Compound  Symmetry  Case  Functional  Density of states at the Fermi level [states/(eV atom)]
Ta (tantalum)  Im$\bar{3}$m  Mg randomly substituted for Ta, concentration of 6.0 per 100 host sites  DFT (PBEsol)  1.2
HfN (hafnium nitride)  Fm$\bar{3}$m  self-supporting film (orientation (110), thickness 0.48 nm), 3-atomic-layer-thick film  PBEsol on rescaled r2SCAN geometries  0.493